Simulation summary

| formula | space group | system | method | remark | result | measured |
|---|---|---|---|---|---|---|
| Sn₂TeSSe₂ | - | 2D sheet, +1.5% in-plane biaxial strain | DFT (PBE) | - | mean nearest-neighbour (NN) spacing 2.739 Å; height difference Δz between the highest and lowest atoms 3.463 Å; minimum distance from Se to its nearest neighbors 2.747 Å; d_max from Se to its first coordination shell 2.788 Å | - |
| SnGe7Si2 | R3m | +0.75% biaxial strain in the (0001) plane | DFT (PBE) | doubtful | DOS within ~0.2 eV of EF 0.040 states/eV per atom | - |
| Bi₂Se₃ | - | 2D sheet | DFT-LDA | - | electron affinity 5.15 eV | - |
| ScCu₂InO₄ | P2/m | (001) in-plane biaxial strain of -0.5% | DFT (PBE) | - | mean atomic volume 13.6 Å3/atom | - |
| Ga₆N₅P | P3m1 | - | PBE+D3(BJ) | - | DOS within ~0.4 eV of EF 0.045 states/eV per atom | - |
| Al2Ga2P3As | Pm | - | HSE06@PBE | - | calculated direct band gap 2.131 eV | - |
| YTaO₄ | P2₁ | - | MACE-MPA-0 (machine-learned potential) | - | lowest Γ-point phonon frequency excluding acoustic modes (imaginary reported as negative) 97.89 1/cm | - |
| ordered Mg₀.₂₅Zn₀.₇₅O | P3m1 | (112̄0) in-plane biaxial strain of -2.4% | DFT (PBEsol) | - | E_strained − E_unstrained 7.067 meV/atom; mean biaxial stress (tension positive) -3.818 GPa | - |
| Pb₂AlTaO₆ | Fm3̄m | - | r²SCAN+rVV10 | - | mean atomic volume 12.0 Å3/atom | - |
| GeSi₂N₄ | P2₁/m | uniaxial strain ∥ [001]: +2.4% | PBE0@PBE | - | calculated direct band gap 5.624 eV | - |
| Ge₄SSeTe₂ | P2/m | - | DFT (PBE) | - | shear modulus (VRH average) 41.76 GPa; Hill Young's modulus EH 99.57 GPa; Poisson's ratio νH in the Hill approximation 0.192; longitudinal acoustic velocity (polycrystalline average) 4.410 km s⁻¹; transverse sound velocity vt of the polycrystalline aggregate 2.723 km s⁻¹ | - |
| Si₃Ge₈C | Pm | - | DFT-LDA | - | calculated density 4.807 g/cm³; mean nearest-neighbour (NN) spacing 2.257 Å; unit cell dimension a 6.600 Å; lattice parameter b 3.796 Å; c lattice constant 9.339 Å; lattice parameter β (conventional cell) 90.06 deg | - |
| Rb3CsCl3I | Pm-3m | +2% uniaxial strain along [110] | DFT (PBE) | - | electron effective mass m* 0.41 m0 | - |
| CsPbICl2 | P4/mmm | - | SevenNet-l3i5 (machine-learned potential) | - | mean atomic volume 42.1 Å3/atom | - |
| ordered ZnS₀.₅Te₀.₅ | P3m1 | under +3.38% shear between [11̄00] and [112̄0] | HSE06 hybrid DFT | - | calculated VBM–CBM gap 1.20 eV | unstrained ZnS0.5Te0.5 (alloy): band gap = 2.36 eV |
| Mn₃InC | Pm3̄m | ferromagnetic order | DFT (PBEsol) | - | mean atomic volume 11.6 Å3/atom | - |
| Ta₅SbAs₃ | Cm | - | DFT (PBE) | - | DOS within ~0.2 eV of EF 0.330 states/eV per atom | - |
| PtNiAuZn | F4̄3m | - | DFT (PBEsol) | - | calculated density 15.49 g/cm³; mean nearest-neighbour (NN) spacing 2.619 Å; unit cell dimension a 6.049 Å; Pt-site bond length averaged over the 8 nearest neighbours 2.619 Å | - |
| In₆AsPO₈ | P23 | - | DFT (PBEsol) | - | mean atomic volume 17.6 Å3/atom | - |
| K₄AgAuP₂ | Cm | - | DFT (PBEsol) | - | energy difference ΔE with respect to the C2/m arrangement having 100% dissimilar-atom pairs 0.571 meV/atom | - |
| PdSb | F-43m | - | LDA (VWN) | doubtful: it includes the strain energy of another functional's geometry | relative energy vs. the P63/mmc polymorph 481.8 meV/atom | - |
| Ta₃Sn | Pm3̄m | - | WC | doubtful | average vF 3.094 10⁵ m/s | - |
| FeGeSi | Cmmm | (001) in-plane biaxial strain of -3% | DFT (PBEsol) | - | DOS within ~0.4 eV of EF 0.473 states/eV per atom; spin polarization near the Fermi level -27.81 %; maximum local spin moment 1.035 μ_B; mean biaxial stress (tension positive) -13.19 GPa | - |
| CoPt₃Ge₂Si₂ | Pm | - | DFT (PBEsol) | - | mean atomic volume 14.6 Å3/atom | - |
| MnI₂ | C2/m | uniaxial strain ∥ [010]: -1.6% | DFT-LDA | - | total magnetic moment per atom 0.00 Bohr magnetons per atom | - |
| CaOsS₃ | I4/mcm | - | DFT (PBE) | - | DOS within ~0.2 eV of EF 0.471 states/eV per atom | - |
| Cu₂TaNbS₆ | Pmc2₁ | - | DFT (PBE) | - | mean atomic volume 20.3 Å3/atom | - |
| Cu₂InGaO₄ | C2/m | - | vdW-DF | doubtful: it includes the strain energy of another functional's geometry | enthalpy of formation -1.23 eV per atom | - |
| Sr₂TiFeO₆ | P4/mmm | - | DFT (PBEsol) | - | calculated density 5.537 g/cm³; mean nearest-neighbour (NN) spacing 2.053 Å; unit cell dimension a 5.379 Å; c lattice constant 3.886 Å; Ti-site bond length averaged over the 6 nearest neighbours 1.940 Å | - |
| W₃Re | Immm | uniaxial strain ∥ [001]: +1.5% | r2SCAN meta-GGA | - | DOS within ~0.2 eV of EF 0.586 states/eV per atom; average vF 6.451 10⁵ m/s; E_strained − E_unstrained 4.632 meV/atom; uniaxial tensile stress (negative in compression) 6.439 GPa | - |
| Li₁₆Nb₂N₈O | R3̄ | (0001) in-plane biaxial strain of -0.8% | DFT (PBE) | - | mean atomic volume 9.6 Å3/atom | - |
| Sc3Zn | Pm-3m | - | DFT (PBEsol) | - | calculated density 4.081 g/cm³; mean nearest-neighbour (NN) spacing 3.065 Å; unit cell dimension a 4.335 Å; Sc-site bond length averaged over the 12 nearest neighbours 3.065 Å | - |